Calculated properties

When monoclinic Al₅NiCoTi₄ [Pm, No. 6] ((010)-plane biaxial strain: -2%) is calculated with DFT-HSE06, the average DOS within approximately ±0.4 eV of the Fermi level is 0.382 states/eV per atom and the average in-plane stress (σxx + σyy)/2 (tensile > 0) is -4.814 GPa.
When SrCdSCl2 [P2/m] is calculated with DFT-HSE06 (remark: doubtful: it includes the strain energy of another functional's geometry), the formation enthalpy is -1.68 eV/atom.
When Sc2Pd3Ag [P4mm] is calculated with DFT-PBEsol, the lowest zone-center optical phonon frequency (negative if imaginary) is 76.09 cm⁻¹.
We ran DFT-r2SCAN on SnC [P63mc] (+1.6% uniaxial strain along [11-20]) and found that its mean lateral strain ε_lat is -0.329 %.
When tetragonal Ga₂SiSe [I4̄2d, No. 122] (+4.5% shear deformation between [100] and [001]) is calculated with DFT-r2SCAN, the strong-absorption onset (α = 10 μm⁻¹) is 2.029 eV, the reflectance at 589 nm is 40.90 %, the optical constant n at 589 nm is 4.444, the extinction coefficient at 589 nm is 0.664, the optical constant n at 193 nm is 1.315 and the extinction coefficient at 193 nm is 2.560.
We ran AM05 on rhombohedral CdPb₄S₃Se₂ [R3m, No. 160] and found that its hole effective mass (harmonic mean over directions) is 0.238 m_0.
When rhombohedral SnGe₃Pb₁₀ [R3m, No. 160] is calculated with vdW-DF2, the average DOS within approximately ±0.4 eV of the Fermi level is 0.311 states/eV per atom.
When HfAu8 [I4/mmm] is calculated with DFT-r2SCAN, the crystal density is 18.08 g/cm³, the mean nearest-neighbor separation is 2.887 Å, the unit-cell parameter a is 8.944 Å, the unit-cell edge length c is 4.028 Å and the Hf-site bond length averaged over the 12 nearest neighbours is 2.901 Å.
When trigonal Ag₂YbLiP₂ [P3̄m1, No. 164] is calculated with BEEF-vdW (remark: doubtful: differences from other cells or methods may come from unequal k-meshes, smearings or other settings), the formation enthalpy is -0.59 eV/atom.
When a sheet of NiO is calculated with WC, the average DOS within approximately ±0.2 eV of the Fermi level is 0.687 states/eV per atom, the spin polarisation in the vicinity of the Fermi level is -39.97 % and the maximum local spin moment is 0.871 Bohr magnetons.
We ran r²SCAN+rVV10 on monoclinic CuNCO [Cm, No. 8] ([010] axis strained uniaxially by +1.2%) (remark: doubtful) and found that its hole effective mass (harmonic mean over directions) is 3.677 m_0.
We ran DFT-HSE06 on tetragonal Ni₂SrGe₂ [I4/mmm, No. 139] and found that its calculated energy band gap is 0.00 eV. In the lab, it shows a band gap of 0 eV (ThCr2Si2 type, a metal, no gap).
We ran DFT-PBEsol on tetragonal Zn₄CuIr₃La₂ [P4̄m2, No. 115] and found that its atomic volume is 17.9 Å3/atom.
We ran DFT-HSE06 on orthorhombic HgAuS [Cmcm, No. 63] and found that its calculated energy band gap is 0.00 eV.
We ran DFT-r2SCAN on rhombohedral Cu₃Au₂ [R3̄m, No. 166] (constrained to the Au₂Ag₃ lattice) and found that its mean nearest-neighbor separation is 2.781 Å and its Cu-site bond length averaged over the 12 nearest neighbours is 2.883 Å.
We ran DFT-PBEsol on tetragonal Cu₂GaYO₂Se₂ [P4mm, No. 99] and found that its formation enthalpy is -1.33 eV/atom.